{"formula": "ordered Hf0.5Zr0.5Ta0.5Nb0.5S4", "sg": "No. 10", "xc": "GGA-PBEsol", "remark": "doubtful", "electronic DOS in a window of about ±0.4 eV centered on the Fermi energy [states/eV per atom]": 0.370}
{"formula": "ordered ZrSb1.25P0.75", "sg": "No. 6", "xc": "DFT-LDA", "electronic DOS in a window of about ±0.4 eV centered on the Fermi energy [states/eV per atom]": 0.279}
{"formula": "Na8InHg3Pb4", "sg": "No. 187", "xc": "GGA-PBEsol", "electronic DOS in a window of about ±0.4 eV centered on the Fermi energy [states/eV per atom]": 0.294}
{"formula": "TaNb5P6", "sg": "No. 44", "case": "-2.4% (010) biaxial strain", "xc": "r²SCAN", "electronic DOS in a window of about ±0.4 eV centered on the Fermi energy [states/eV per atom]": 0.198}
{"formula": "La4PdNiO8", "sg": "No. 12", "case": "at p = 4.5 GPa", "xc": "r2SCAN+rVV10", "remark": "not the ground state", "electronic DOS in a window of about ±0.4 eV centered on the Fermi energy [states/eV per atom]": 0.055, "spin polarisation of the electronic states near the Fermi level [%]": 21.24, "largest atomic spin magnetic moment [μ_B]": 1.509}
{"formula": "ordered HfTa1.5Nb0.5C3", "sg": "No. 6", "xc": "r2SCAN+SOC", "electronic DOS in a window of about ±0.4 eV centered on the Fermi energy [states/eV per atom]": 0.266}
{"formula": "Ta3Ni2Si", "sg": "No. 227", "case": "at p = 5 GPa", "xc": "GGA-PBEsol", "remark": "doubtful: the average over energy may be far from the value at the Fermi level itself, and can even change the other way", "electronic DOS in a window of about ±0.4 eV centered on the Fermi energy [states/eV per atom]": 0.830}
{"formula": "scheelite-type yttrium chromate(V)", "case": "+2% (001) biaxial strain", "xc": "PW91", "electronic DOS in a window of about ±0.4 eV centered on the Fermi energy [states/eV per atom]": 0.354, "spin polarisation of the electronic states near the Fermi level [%]": 94.30, "largest atomic spin magnetic moment [μ_B]": 0.915}
{"formula": "TiPt4Te6Se4", "sg": "P3m1", "xc": "DFT-LDA", "electronic DOS in a window of about ±0.4 eV centered on the Fermi energy [states/eV per atom]": 0.391}
{"formula": "cubic palladium disulfide", "xc": "GGA-PBEsol", "electronic DOS in a window of about ±0.4 eV centered on the Fermi energy [states/eV per atom]": 0.555}
{"formula": "CoNi3Si8", "sg": "Pm-3m", "case": "-0.8% biaxial strain in the (110) plane", "xc": "GGA-PBEsol", "remark": "doubtful", "electronic DOS in a window of about ±0.4 eV centered on the Fermi energy [states/eV per atom]": 0.165}
{"formula": "Sn4Si4C5Ge3", "sg": "No. 6", "case": "biaxially strained by -2.25% in the (100) plane, cell otherwise fixed", "xc": "r²SCAN", "electronic DOS in a window of about ±0.4 eV centered on the Fermi energy [states/eV per atom]": 0.125, "elastic strain energy [meV atom⁻¹]": 15.50, "average in-plane stress (tensile positive) [GPa]": -6.856}
{"formula": "Al3B5N8", "sg": "No. 156", "xc": "DFT-LDA", "electronic DOS in a window of about ±0.4 eV centered on the Fermi energy [states/eV per atom]": 0.167}
{"formula": "Ni7Si4", "sg": "No. 187", "xc": "rSCAN", "electronic DOS in a window of about ±0.4 eV centered on the Fermi energy [states/eV per atom]": 0.461}
{"formula": "Cu6SeS5", "sg": "No. 8", "xc": "GGA-PBEsol", "electronic DOS in a window of about ±0.4 eV centered on the Fermi energy [states/eV per atom]": 0.348}
{"formula": "Nb4AlTe8", "sg": "No. 216", "case": "-1.5% (111) biaxial strain", "xc": "rev-vdW-DF2", "electronic DOS in a window of about ±0.4 eV centered on the Fermi energy [states/eV per atom]": 0.497}
{"formula": "ordered Ta0.5Nb0.5C", "sg": "No. 156", "case": "at the lattice parameters of TaNbN2", "xc": "GGA-PBEsol", "electronic DOS in a window of about ±0.4 eV centered on the Fermi energy [states/eV per atom]": 0.472}
{"formula": "Ag2Cu7Sn2Sb", "sg": "P3m1", "xc": "GGA-PBEsol", "electronic DOS in a window of about ±0.4 eV centered on the Fermi energy [states/eV per atom]": 0.243}
{"formula": "HfNbN2", "sg": "No. 40", "xc": "PW91", "electronic DOS in a window of about ±0.4 eV centered on the Fermi energy [states/eV per atom]": 0.371}
{"formula": "HfRu2IrO8", "sg": "No. 10", "xc": "GGA-PBE", "electronic DOS in a window of about ±0.4 eV centered on the Fermi energy [states/eV per atom]": 0.558}
{"formula": "In6Al2N7Sb", "sg": "Cm", "xc": "GGA-PBE", "remark": "doubtful", "electronic DOS in a window of about ±0.4 eV centered on the Fermi energy [states/eV per atom]": 0.095}
{"formula": "Co (cobalt metal)", "sg": "No. 69", "xc": "GGA-PBEsol", "remark": "not the ground state", "electronic DOS in a window of about ±0.4 eV centered on the Fermi energy [states/eV per atom]": 2.124, "largest atomic spin magnetic moment [μ_B]": 1.457, "expt.": "Co (P63/mmc): ordered moment = 1.72 μB (for Co, 0 K, neutron diffraction)"}
{"formula": "GeBiSbTe4", "sg": "No. 12", "case": "-1% (010) biaxial strain", "xc": "r²SCAN", "remark": "doubtful: the average over energy may be far from the value at the Fermi level itself, and can even change the other way", "electronic DOS in a window of about ±0.4 eV centered on the Fermi energy [states/eV per atom]": 0.418}
{"formula": "NbMoV2O8", "sg": "No. 47", "case": "+1.6% (001) biaxial strain", "xc": "vdW-DF-cx", "electronic DOS in a window of about ±0.4 eV centered on the Fermi energy [states/eV per atom]": 0.555, "spin polarisation of the electronic states near the Fermi level [%]": 58.92, "largest atomic spin magnetic moment [μ_B]": 1.568}